{"compound": "CuGaRhS4", "space_group": "P4122", "method": "r²SCAN", "N_3d(EF) of Cu in states/(eV·Cu atom)": 1.17, "N_4s(EF) of Ga in states/(eV·Ga atom)": 0.017, "N_4p(EF) of Ga in states/(eV·Ga atom)": 0.11, "N_4d(EF) of Rh in states/(eV·Rh atom)": 1.09, "N_3p(EF) of S in states/(eV·S atom)": 0.90}
{"compound": "GdRu2SiC", "space_group": "Cmcm", "method": "r²SCAN", "volume dependence of the magnetic moment, ∂ln m/∂ln V": 0.02, "modulus of hydrostatic compression [GPa]": 190}
{"compound": "V5RhGe2", "space_group": "P-4m2", "method": "r²SCAN", "unscreened Drude plasma frequency ħω_p [eV]": 3.50, "lowest unscreened intraband plasma energy over electric-field directions [eV]": 3.41, "lowest volume plasmon energy Ep [eV]": 20.52, "plasmonic quality factor −ε1/ε2 at 633 nm": 0.17, "absorptance averaged over the solar spectrum in the opaque limit [%]": 37, "VLT (10 nm film) [%]": 15}
{"compound": "CeTcMnSi2", "space_group": "I-4m2", "method": "r²SCAN", "first-neighbor distance r(Mn–Si) [angstrom]": 2.44, "first-neighbor distance r(Tc–Si) [angstrom]": 2.44, "first-neighbor distance r(Ce–Si) [angstrom]": 3.13}
{"compound": "Li2CdPb", "space_group": "Fm-3m", "method": "r²SCAN", "D(EF) with spin-orbit interaction [per eV per atom]": 0.24}
{"compound": "Rh2VAl", "space_group": "P4/mmm", "method": "r²SCAN", "E_form [eV atom⁻¹]": -0.78}
{"compound": "MgRhGa4", "space_group": "Pmma", "method": "r²SCAN", "unscreened Drude plasma frequency ħω_p [eV]": 4.41, "lowest unscreened intraband plasma energy over electric-field directions [eV]": 3.74, "lowest volume plasmon energy Ep [eV]": 14.84, "absorptance averaged over the solar spectrum in the opaque limit [%]": 39, "VLT (10 nm film) [%]": 12, "hyperbolic spectral bandwidth Δ(ħω) [eV]": 0.00}
{"compound": "brucite-type Mn(OH)2", "method": "HSE06", "calculated Eg (direct) [eV]": 3.58}
{"compound": "NaLiCeSe3", "space_group": "P2_1/m", "method": "r²SCAN+rVV10 shifted to the HSE06 gap", "n (λ = 589 nm, E at 18° to a)": 3.19, "b-axis refractive index at 589 nm": 3.37, "589 nm refractive index for polarization 19° off the c-axis": 3.93}
{"compound": "CaPtZn", "space_group": "P6_3/mmc", "method": "r²SCAN", "5d-projected electron count per Pt site in the occupied bands": 9.5, "occupied Pt 5d band center relative to the Fermi level [eV]": -3.05, "3d-projected electron count per Zn site in the occupied bands": 10, "occupied Zn 3d band center relative to the Fermi level [eV]": -7.45}
{"compound": "LaPd3Au9", "space_group": "C2/m", "method": "r²SCAN", "E_form [eV atom⁻¹]": -0.33}
{"compound": "NiRuAl2", "space_group": "P4/mmm", "method": "r²SCAN", "average interband contribution to Im(ε) in the 800–2500 nm range": 18}
{"compound": "Ca6MnP5", "space_group": "P63/mcm", "method": "r²SCAN+rVV10", "atomic volume [A^3/atom]": 27.0}
{"compound": "Ta2Pd9Au", "space_group": "P4/mmm", "method": "r²SCAN", "elastic modulus c11 [GPa]": 288, "elastic modulus c12 [GPa]": 163, "elastic modulus c13 [GPa]": 158, "elastic modulus c33 [GPa]": 275, "elastic modulus c44 [GPa]": 96.5, "elastic modulus c66 [GPa]": 111}
{"compound": "K3MgV2F9", "space_group": "P-3m1", "method": "r²SCAN+U shifted to the HSE06 gap", "static refractive index n(0)": 1.48, "optical permittivity ε_opt": 2.18, "refractive index at a wavelength of 589 nm": 1.48, "long-wavelength birefringence": 0.000, "birefringence Δn at 589 nm": 0.000, "Abbe number Vd": 82}
{"compound": "CeIn2GaI6", "space_group": "R3", "method": "r²SCAN+U", "5d-projected electron count per Ce site in the occupied bands": 1.7, "4f-projected electron count per Ce site in the occupied bands": 1.2, "VBM-referenced center of mass of the occupied Ce 4f partial DOS [eV]": -0.40, "5s-projected electron count per In site in the occupied bands": 2.0, "VBM-referenced center of mass of the occupied In 5s partial DOS [eV]": -2.69, "5p-projected electron count per In site in the occupied bands": 0.9}
{"compound": "Mg2FeSbO6", "space_group": "P21/m", "method": "r²SCAN+U", "elastic modulus c46 [GPa]": -5.4}
{"compound": "Ce2PoO2", "space_group": "I4/mmm", "method": "r²SCAN", "average Bader charge of Ce [e]": 1.96, "average Bader charge of Po [e]": -1.24, "average Bader charge of O [e]": -1.34}
{"compound": "YNi2Cu4", "space_group": "I4/mmm", "method": "r²SCAN", "N_4d(EF) of Y in states/(eV·Y atom)": 0.61, "N_3d(EF) of Ni in states/(eV·Ni atom)": 0.57, "N_3d(EF) of Cu in states/(eV·Cu atom)": 0.091}
{"compound": "Mg2CrNb2O8", "space_group": "C2/c", "method": "r²SCAN+U", "energy above the convex hull [meV per atom]": 61, "theoretical density [g/cm^3]": 4.72}
{"compound": "MoNi4Rh", "space_group": "F-43m", "method": "r²SCAN", "average spin moment per Ni atom including induced moments [μ_B]": 0.41}
{"compound": "BaNi2Cu", "space_group": "R3m", "method": "r²SCAN", "real part of the dielectric function at 633 nm": -0.79, "imaginary part of the relative permittivity at 633 nm": 17}
{"compound": "NiAgZn4", "space_group": "C2/m", "method": "r²SCAN", "hyperbolic spectral bandwidth Δ(ħω) [eV]": 0.00, "average interband contribution to Im(ε) in the 800–2500 nm range": 30}
{"compound": "Li3Cr2TiS6", "space_group": "C2/m", "method": "r²SCAN", "VB1–VB2 splitting in the spin channel of the VBM [eV]": 0.09}